According to r²SCAN, Y2CN2O2 [P63/mmc] (+2.25% axial strain in the [0001] direction) has a calculated min. direct gap of 4.446 eV.
According to GGA-PBEsol, SrCsSb2As2 [Pm] has a formation energy of -0.52 eV atom⁻¹.
According to GGA-PBEsol, Ga2CuAuO4 [P-6m2] (remark: without LO-TO splitting) has a highest Γ-point phonon frequency of 728 cm^-1.
At the LDA level, PtZnSrO4 [P2/m] shows a calculated E_gap of 1.40 eV.
According to HSE, LiTlS [P3m1] (remark: doubtful: the k-points may have missed a band edge, or a crossing of bands) has a calculated E_gap of 1.95 eV.
According to r²SCAN, Hf2S3Te [Pm] (remark: doubtful: it includes the strain energy of another functional's geometry) has a formation energy of -1.60 eV atom⁻¹.
According to HSE, Au2SrBa4S7O [Cm] (+1.5% (100) biaxial strain) has a distance from Ba to its farthest first-shell neighbor of 3.855 angstrom.
According to M06-SX, In2LiIr [Fm-3m] (keeping the IrRhIn2 lattice) has a DOS near E_F (about ±0.2 eV) of 0.264 states/eV per atom and an avg. Fermi velocity v_F of 12.46 10⁵ m/s.
At the r²SCAN level, AlBNSb [Pmm2] shows a DOS near E_F (about ±0.2 eV) of 0.231 states/eV per atom and an avg. Fermi velocity v_F of 7.471 10⁵ m/s.
At the r²SCAN level, RbHS [Cmcm] (remark: without LO-TO splitting) shows a highest Γ-point phonon frequency of 2636 cm^-1.
According to PBEsol+D3(BJ), InSnSb [F-43m] has a formation energy of 0.16 eV atom⁻¹.
At the PBEsol+SOC level, TaErBa2O6 [Fm-3m] shows a largest on-site spin moment of 2.742 Bohr magnetons and a maximum absolute site-resolved orbital moment m_orb of 4.296 Bohr magnetons.